Computed values

AuFeSb6 (space group C2/m) | r²SCAN+rVV10 | worst-axis resistivity scaling figure of merit ρ0 × λ 44.2 ×10⁻¹⁶ Ω m² | transport spin polarization 47 %
LaYIr2P2O2 (space group P4mm) | DFT-r2SCAN | worst-axis resistivity scaling figure of merit ρ0 × λ 612 ×10⁻¹⁶ Ω m²
Au4Zn5 (space group C2/m) | DFT-r2SCAN | worst-axis resistivity scaling figure of merit ρ0 × λ 10.4 ×10⁻¹⁶ Ω m²
AlBBa2Pd6 (space group R-3m) | DFT-r2SCAN | worst-axis resistivity scaling figure of merit ρ0 × λ 30.6 ×10⁻¹⁶ Ω m²
Al2VW5 (space group P-4m2) | DFT-r2SCAN | worst-axis resistivity scaling figure of merit ρ0 × λ 19.9 ×10⁻¹⁶ Ω m²
HgTl2S (space group R3m) | r²SCAN+rVV10 | worst-axis resistivity scaling figure of merit ρ0 × λ 148 ×10⁻¹⁶ Ω m²
ordered ScHf0.5Zr0.5 (space group R3m) | DFT-r2SCAN | worst-axis resistivity scaling figure of merit ρ0 × λ 68.2 ×10⁻¹⁶ Ω m²
CoIr (space group P4/mmm) | DFT-r2SCAN | worst-axis resistivity scaling figure of merit ρ0 × λ 10.4 ×10⁻¹⁶ Ω m²
B2CrRu5Sc2 (space group P4/mbm) | DFT-r2SCAN | worst-axis resistivity scaling figure of merit ρ0 × λ 25.3 ×10⁻¹⁶ Ω m²
Cu2MgPtSc4 (space group R-3m) | DFT-r2SCAN | worst-axis resistivity scaling figure of merit ρ0 × λ 20.4 ×10⁻¹⁶ Ω m²
V5WAl2 (space group Pbam) | DFT-r2SCAN | worst-axis resistivity scaling figure of merit ρ0 × λ 19.4 ×10⁻¹⁶ Ω m² | transport spin polarization 0.0 %
CCr2Fe (space group Pnma) | DFT-r2SCAN | worst-axis resistivity scaling figure of merit ρ0 × λ 28.7 ×10⁻¹⁶ Ω m² | transport spin polarization -5 %
PrRh2Si2 (space group I4/mmm) | DFT-r2SCAN | worst-axis resistivity scaling figure of merit ρ0 × λ 18.0 ×10⁻¹⁶ Ω m²
La3RhPd2 (space group Cmmm) | DFT-r2SCAN | worst-axis resistivity scaling figure of merit ρ0 × λ 15.8 ×10⁻¹⁶ Ω m²
Sb4Y3Zr (space group Cmmm) | r²SCAN+rVV10 | worst-axis resistivity scaling figure of merit ρ0 × λ 28.6 ×10⁻¹⁶ Ω m²
Al3TaV4 (space group Pmmm) | DFT-r2SCAN | worst-axis resistivity scaling figure of merit ρ0 × λ 133 ×10⁻¹⁶ Ω m²
VRhGe (space group Pnma) | DFT-r2SCAN | worst-axis resistivity scaling figure of merit ρ0 × λ 42.6 ×10⁻¹⁶ Ω m²
Al13Mg16 (space group Cm) | DFT-r2SCAN | worst-axis resistivity scaling figure of merit ρ0 × λ 21.5 ×10⁻¹⁶ Ω m²
Ir6Mg5W (space group Immm) | DFT-r2SCAN | worst-axis resistivity scaling figure of merit ρ0 × λ 15.8 ×10⁻¹⁶ Ω m²
La2RhRu3Si4 (space group P-4m2) | DFT-r2SCAN | worst-axis resistivity scaling figure of merit ρ0 × λ 22.9 ×10⁻¹⁶ Ω m²
Ge2La3Zn3 (space group Cmcm) | DFT-r2SCAN | worst-axis resistivity scaling figure of merit ρ0 × λ 53.4 ×10⁻¹⁶ Ω m²
ordered CoTe1.5Se0.5 (space group C2/m) | r²SCAN+rVV10 | worst-axis resistivity scaling figure of merit ρ0 × λ 35.9 ×10⁻¹⁶ Ω m²
In3IrMg4 (space group P4/mmm) | DFT-r2SCAN | worst-axis resistivity scaling figure of merit ρ0 × λ 12.7 ×10⁻¹⁶ Ω m²
Ag3HfZn12 (space group P4/mmm) | DFT-r2SCAN | worst-axis resistivity scaling figure of merit ρ0 × λ 34.4 ×10⁻¹⁶ Ω m²
FeS8Ti4 (space group C2/m) | DFT-r2SCAN | worst-axis resistivity scaling figure of merit ρ0 × λ 49.1 ×10⁻¹⁶ Ω m² | transport spin polarization -28 %
FeSc4Zn (space group C2/c) | DFT-r2SCAN | worst-axis resistivity scaling figure of merit ρ0 × λ 83.6 ×10⁻¹⁶ Ω m²
Al4La (space group I4/mmm) | DFT-r2SCAN | worst-axis resistivity scaling figure of merit ρ0 × λ 15.2 ×10⁻¹⁶ Ω m²
Sn4Ti5 (space group P63/mcm) | DFT-r2SCAN | worst-axis resistivity scaling figure of merit ρ0 × λ 30.3 ×10⁻¹⁶ Ω m² | transport spin polarization 4 %
Au2Sb2Sr (space group P4/nmm) | r²SCAN+rVV10 | worst-axis resistivity scaling figure of merit ρ0 × λ 45.2 ×10⁻¹⁶ Ω m²
Ge2NSr2Tc2 (space group C2/m) | DFT-r2SCAN | worst-axis resistivity scaling figure of merit ρ0 × λ 54.5 ×10⁻¹⁶ Ω m²
CrTa2Ti (space group P4/mmm) | DFT-r2SCAN | worst-axis resistivity scaling figure of merit ρ0 × λ 13.5 ×10⁻¹⁶ Ω m²
TiFeP (space group P-62m) | DFT-r2SCAN | worst-axis resistivity scaling figure of merit ρ0 × λ 55.8 ×10⁻¹⁶ Ω m²